Calculated properties

## CrB-type nickel monoboride
r2SCAN meta-GGA results
lattice parameter along the a axis: 2.920 Å
lattice parameter b: 7.307 Å
length of lattice vector c: 2.962 Å
crystallographic density Dx: 7.306 g/cm^3
average nearest-neighbour interatomic distance: 1.934 Å
average bond length from B to its 2 closest atoms: 1.783 Å
expt.: a = 2.93 Å (oC8, on the paper's own axes), density = 7.13 g/cm³ (CrB type)

## SrGeN in #129
MACE-MPA-0 (machine-learned potential) results
bulk modulus K: 55 GPa

## epsilon-Ag3Sn in Pmmn
r2SCAN meta-GGA results
theoretical electronic band gap: 0.00 eV
expt.: band gap = 0 eV (a metal, no gap)

## HfZrCu2Ga2 in P-6m2, 2 + 2 superlattice
DFT-LDA results
ΔHf: -0.45 eV per atom

## Ti2Fe4SiGe in #123, (1,1) superlattice
HSE06 hybrid DFT results
ΔHf: -0.20 eV per atom

## TaNbCo8Cu2 in P-4m2, 2 + 2 superlattice
r2SCAN meta-GGA results
near-Fermi-level density of states (DOS, window half-width ≈ 0.4 eV): 0.955 states/eV per atom
spin polarization near EF: -50.83 %
maximum spin magnetic moment on a single atom: 1.620 μB

## CuRuMg2 in #123
r2SCAN meta-GGA results
atomic volume: 14.8 A^3/atom

## InKSb in #12
HSE06 hybrid DFT results
theoretical electronic band gap: 0.51 eV

## Ga2Co2Mn2TiZr in #115, (1,1) superlattice
optB88-vdW results
total magnetic moment per atom: 0.24 μB/atom

## MnMgSe2 in #129, (4,4) superlattice
HISS results
remark: not the ground state
total magnetic moment per atom: 1.25 μB/atom

## WMoSn2O8 in #44, (1,1) superlattice
WC results
total magnetic moment per atom: 0.30 μB/atom

## Co2PtCuO4 in #10, (1,1) superlattice
DFT (PBEsol) results
near-Fermi-level density of states (DOS, window half-width ≈ 0.4 eV): 0.435 states/eV per atom